Calculations on Li₃Lu₃AlSi₂ (space group P6̄2m) with r2SCAN meta-GGA yield a formation energy of -0.51 eV per atom. Calculations on CsCu₂S₂ (space group Imm2) with r²SCAN+rVV10 yield a density of 4.85 g/cm³, an energy above competing phases of 31 meV/atom, a cohesive energy of 3.73 eV/atom and a states at Fermi level of 0.45 per eV per atom. With r2SCAN meta-GGA, we obtain for KNa₂BN₂ (space group I4/mmm) an electronic permittivity by r2SCAN of 3.00. With r²SCAN, from the optical spectrum, we obtain for BaGeSiH (space group P4/nmm) (wavelength: 633, thickness: 10) a plasma energy of the free electrons of 5.04 eV. Calculations on Li₄RuRhSi₃ (space group Imm2) with r2SCAN meta-GGA yield a highest vibration at Γ, without the longitudinal shift of 442 cm⁻¹, a lowest optical vibration of 111 cm⁻¹ and a root-mean-square frequency of the vibrations of 306 cm⁻¹. With DFT (PBEsol), we obtain for SrIn₆Al (space group Fm3̄m) (wavelength: 532, thickness: 10) a chroma C* of 1, a share of sunlight that a flat surface absorbs of 13 %, a transmittance of daylight through a film 10 nm thick of 19 %, a width of the hyperbolic range of photon energy of 0.00 eV and a contrast of the reflectance between polarisations at 532 nm of 0 points. With r2SCAN meta-GGA, we obtain for RbWB₃O₈ (space group P1) a formation energy of -2.46 eV per atom. With r²SCAN+D4, we obtain for β-ZrNCl (remark: or more) an electron mass in the heaviest direction of 50 mₑ. Calculations on Li₂B₂S₅ (space group Cmcm) with r²SCAN with independent particles and HSE06's gap yield an electronic permittivity by independent particles of 4.19, a Abbe number of 18.0, a spread of the onset of absorption between polarisations of 0.03 eV and an absorption coefficient at 589 nm of 0.00 per μm. Calculations on RaZrS₃ (space group I4/mcm) with r²SCAN+rVV10 yield a density of 5.39 g/cm³ and a cohesive energy of 5.51 eV/atom. With r²SCAN+rVV10, we obtain for Ta₃SeBr₇ (space group P3m1) a net magnetic moment of 0.00 μB per atom. With r²SCAN+D4, we obtain for PtBr₂ (space group Pnnm) a holes' least distance to the next band, among the states near their edge of 0.07 eV, a hole mass in the lightest direction of 1.14 mₑ, a hole mass in the heaviest direction of 3.09 mₑ, a holes' distance to the next band at their edge of 0.27 eV and a limited density-of-states mass of the electrons of 1.25 mₑ.